{"formula": "LuHfRu6B", "sg": "F-43m", "xc": "DFT (r2SCAN)", "magnetic moment per atom [μB/atom]": 0.00}
{"formula": "hexagonal LiMnSe2", "sg": "P-6m2, #187", "xc": "DFT (r2SCAN)", "magnetic moment per atom [μB/atom]": 1.03}